Calculated properties

TaNbW2S8 [P1], -3% biaxial strain in the (100) plane by r2SCAN+D3(BJ) → length of lattice vector a 3.153 Å, lattice constant b 5.476 Å, lattice parameter c 12.70 Å, mass per unit volume 7.016 g/cm³, average nearest-neighbour interatomic distance 2.401 Å, shortest bond length from Ta to its first coordination sphere 2.419 Å
hexagonal AlB5N6 [P-62m] by PBE+D3(BJ) → length of lattice vector a 4.527 Å, lattice parameter c 6.445 Å, mass per unit volume 2.397 g/cm³, average nearest-neighbour interatomic distance 1.486 Å, shortest bond length from B to its first coordination sphere 1.411 Å, distance from B to its farthest first-shell neighbor 1.510 Å